When an unsupported 6-cation-layer Hf0.5Zr0.5O2 (101) slab cleaved from the tetragonal P42/nmc phase (indexed on a 3.6 × 3.6 × 5.2 Å cell, Hf and Zr in alternate planes, bare, doped with 1 La for Hf and 1 F for O per 45 Å² cell, dopants in the second cation layer) is calculated with r2SCAN on r2SCAN+rVV10 geometries (remark: not checked against measurements; includes a move of the F to the surface), the solution energy (taking up hexagonal La2O3 and HF and giving off monoclinic HfO2 and H2O) is -1.150 eV per La and the change on doping in the vacuum-level step (face near the dopants minus far face) is -0.15 eV.